formula & symmetry & system & theory & remark & result \\
\hline
In$_2$Ga$_3$AlP$_6$ & Cm, monoclinic & - & DFT-PBEsol & - & formation energy per atom -0.34 eV per atom \\
SrNi2As2 & I4/mmm & neutral Sr vacancy, 25-atom cell & DFT-PBE & - & DOS within ~0.4 eV of E$_F$ 0.681 states/eV per atom \\
cuprite (dicopper oxide) & - & Cd substituting for Cu (Cd$_\text{Cu}$), 1 in 16 & PBE+U & doubtful & net μ$_{spin}$ per cell 0.000 μB; maximum local spin moment 0.000 μB \\
GeSiC & C2/m & - & DFT-PBE & - & lattice constant a 11.42 Å; lattice parameter b 3.436 Å; c-axis lattice parameter 4.973 Å; mass density 4.253 g/cm³; mean NN distance 1.853 Å; conventional unit-cell parameter β 115.6 deg \\
3R-copper(I) aluminate & - & - & MACE-MPA-0 (machine-learned potential) & - & Γ-point frequency of the computational cell's topmost phonon branch 722.4 cm⁻¹ \\
4H-germanium & - & (0001) slab, 13.3 Å film, hydrogen-capped & DFT-r2SCAN & - & conduction band minimum below the vacuum level 4.10 eV \\
CuAu-type InGaAs$_2$ & - & Sn substituting for Ga (Sn$_\text{Ga}$), 1 in 8 & DFT-PBE & - & theoretical E$_{LUMO}$ − E$_{HOMO}$ 0.000 eV \\
CsRbH$_2$ & R-3m, rhombohedral & (11-20) slab, 8.6 Å film & RPBE & doubtful: it includes the strain energy of another functional's geometry & E$_{surf}$ 0.15 J/m² \\